DFT results

| crystal | symmetry | case | method | result |
|---|---|---|---|---|
| SnGeSi4 | P3m1 | - | r²SCAN | calculated largest spacing between adjacent energy levels near the Fermi level 0.302 eV; calculated gap between the highest occupied and lowest unoccupied levels 0.302 eV |
| Al2BAs3 | Imm2 | (010) surface, 11.4 Å film | GGA-PBEsol | E_vac − E_CBM 4.1 eV |